DFT results

| formula | space group | method | elastic constant C44 [GPa] | highest zone-centre vibration of the computed cell [cm⁻¹] | Poisson's ratio (Hill average) | longitudinal speed of sound in a polycrystal [km/s] | transverse speed of sound in a polycrystal [km/s] | elastic Debye temperature [K] |
|---|---|---|---|---|---|---|---|---|
| Cd2 Hg4 S5 Te1 | P3 | PET-OMat-S (machine-learned potential) | 13.24 | 261.2 | 0.353 | 3.232 | 1.540 | 169.3 |